DFT results

RPBE on r²SCAN geometries predicts that Sc on Hf's site in HfC (space group Fm-3m) (remark: not checked against measurements) has a dissolution energy of Sc with elemental bulk Sc and Hf as reference states of 1.03 eV.

PBEsol on r²SCAN geometries predicts that Pt$_\text{Ni}$ in Ni$_{3}$Si (space group Pm$\bar{3}$m) (rich limits from the elemental reference phases or the onset of spontaneous vacancy formation, neglecting secondary compound phases) (remark: not checked against measurements) has a heat of solution of bulk platinum at the Ni-rich limit of 0.23 eV and a heat of solution of bulk platinum at the Si-rich limit of -0.48 eV.

RPBE on r²SCAN geometries gives Ti on Si's site in RuSi (space group Pm-3m) (remark: not checked against measurements) a dissolution energy of Ti with elemental bulk Ti and Si as reference states of -0.74 eV.

PBEsol on r²SCAN geometries predicts that Mo$_\text{Ta}$ in NTa (space group P$\bar{6}$2m) (energetically preferred site among the inequivalent ones) (remark: not checked against measurements; may not be converged with the cell's size) has a dissolution energy of Mo with elemental bulk Mo and Ta as reference states of 1.66 eV.

r²SCAN predicts that S bound to the Mo vacancy in Mo$_{3}$Si (space group Pm$\bar{3}$n) (S adjacent to 6 Mo and 3 Si, including the cost of creating the Mo vacancy, relative to gas-phase S$_{2}$ and pure molybdenum) (remark: not checked against measurements) has a solution energy without ZPE correction of 1.56 eV and a ZPE-corrected solution energy of 1.58 eV.

RPBE on r²SCAN geometries predicts that Nb$_\text{Mo}$ in MoSi$_{2}$ (space group I4/mmm) (rich limits from the elemental reference phases or the onset of spontaneous vacancy formation, neglecting secondary compound phases) (remark: not checked against measurements; may not be converged with the cell's size) has a heat of solution of bulk niobium at the Mo-rich limit of 0.11 eV and a heat of solution of bulk niobium at the Si-rich limit of -1.27 eV.

PBEsol on r²SCAN geometries predicts that Ca on Rh's site in RhAl (space group Pm-3m) (remark: not checked against measurements; may not be converged with the cell's size) has a dissolution energy of Ca with elemental bulk Ca and Rh as reference states of 4.01 eV.

optB86b-vdW on r²SCAN geometries predicts that Zn$_\text{Nb}$ in NNb$_{2}$ (space group P$\bar{3}$1m) (remark: not checked against measurements) has a dissolution energy of Zn with elemental bulk Zn and Nb as reference states of 2.32 eV.

DD-PBE0 on r²SCAN geometries gives an extra Ti atom in amorphous HfAl2O5 (charge +4, Fermi level at mid-gap, mean over cells' lowest sites) (remark: not checked against measurements; a learned potential made the glass; the glass settled further in some cells) a solution energy relative to a free Ti atom of -8.34 eV.

r²SCAN predicts that Ir$_\text{Si}$ in Si$_{2}$Ti (space group Cmcm) (lowest-energy inequivalent site, rich limits bounded by the elemental phases or spontaneous vacancy formation, competing compounds not considered) (remark: not checked against measurements) has a heat of solution of bulk iridium at the Ti-rich limit of -1.31 eV and a heat of solution of bulk iridium at the Si-rich limit of -0.60 eV.

r²SCAN predicts that an extra Pd atom in amorphous Ir45Ta55 (relaxed from the largest voids, mean over sites) (remark: not checked against measurements; a learned potential made the glass) has a solution energy relative to bulk Pd of 0.07 eV and a dissolution energy at the saddle point of the lowest-barrier hop, relative to bulk Pd of 1.58 eV.

optB86b-vdW on r²SCAN geometries gives Cr$_\text{Ta}$ in CTa$_{2}$ (space group P$\bar{3}$m1) (rich limits from the elemental reference phases or the onset of spontaneous vacancy formation, neglecting secondary compound phases) (remark: not checked against measurements) a heat of solution of bulk chromium at the Ta-rich limit of 1.45 eV and a heat of solution of bulk chromium at the C-rich limit of 0.46 eV.

PBEsol on r²SCAN geometries gives Zn$_\text{N}$ in NTi$_{2}$ (space group P4$_{2}$/mnm) (rich limits from the elemental reference phases or the onset of spontaneous vacancy formation, neglecting secondary compound phases) (remark: not checked against measurements) a heat of solution of bulk zinc at the Ti-rich limit of 3.18 eV and a heat of solution of bulk zinc at the N-rich limit of 7.60 eV.

PBEsol on r²SCAN geometries predicts that substitutional vanadium on the Si site in RhSi (space group Pnma) (remark: not checked against measurements) has a dissolution energy of V with elemental bulk V and Si as reference states of 2.43 eV.

r²SCAN gives Ir$_\text{i}$ in Ni$_{2}$Si (space group Pnma) (remark: not checked against measurements; the whole cell distorts, so it may depend on the cell's size; it pushes an atom of Ni off its site) a solution energy of Ir relative to bulk Ir of 3.01 eV.

PBEsol on r²SCAN geometries predicts that Co interstitial in a-ZnSnO$_{3}$ (charge +2, Fermi level at the gap centre, ⟨lowest-energy site⟩ averaged over the simulation cells) (remark: not checked against measurements; a learned potential made the glass; charge or spin leaves the guest in some cells; this method may prefer other sites) has a solution energy relative to bulk Co of -1.30 eV and a solution energy relative to a free Co atom of -7.12 eV.